Q: What does rev-vdW-DF2 give for antifluorite Li$_2$Te (-1.5% biaxial strain in the (001) plane)?
A: The E$_{strained}$ − E$_{unstrained}$ is 1.844 meV/atom and the average in-plane stress (tensile positive) is -0.882 GPa.

Q: What does DFT (PBEsol) give for Au (Fm$\bar{3}$m) (+2% uniaxial strain along [110]) (remark: doubtful)?
A: The E$_{strained}$ − E$_{unstrained}$ is 1.355 meV/atom.

Task: estimate the DFT (PBEsol) result for barium nickelate (#186) (under uniaxial strain of +1.6% in the [1-100] direction).
Answer: E$_{strained}$ − E$_{unstrained}$ 1.375 meV/atom and stress along the uniaxial loading direction (positive for tension) 2.093 GPa

Q: What does DFT (LDA) give for Ga$_2$AlP$_2$As (I$\bar{4}$m2) (-2.25% biaxial strain in the (001) plane, other dimensions held)?
A: The E$_{strained}$ − E$_{unstrained}$ is 13.76 meV/atom and the average in-plane stress (tensile positive) is -4.872 GPa.

Q: What does DFT (r2SCAN) give for LuMoO4Br (P-1) (+0.8% uniaxial strain along [001])?
A: The E$_{strained}$ − E$_{unstrained}$ is 0.347 meV/atom and the stress along the uniaxial loading direction (positive for tension) is 0.815 GPa.

Q: What does AM05 give for Ge$_3$Si (P3m1) (-1% biaxial strain in the (0001) plane)?
A: The E$_{strained}$ − E$_{unstrained}$ is 2.522 meV/atom and the average in-plane stress (tensile positive) is -1.851 GPa.

Task: estimate the SevenNet-0+D3(BJ) (machine-learned potential) result for In2GaAsSb2 (P3m1) (-0.75% biaxial strain in the (0001) plane).
Answer: E$_{strained}$ − E$_{unstrained}$ 0.685 meV/atom and average in-plane stress (tensile positive) -0.484 GPa

Q: What does SevenNet-l3i5+D3(BJ) (machine-learned potential) give for CdSbO$_2$F (P2$_1$/m) (+0.5% biaxial strain in the (100) plane)?
A: The E$_{strained}$ − E$_{unstrained}$ is 0.293 meV/atom and the average in-plane stress (tensile positive) is 0.602 GPa.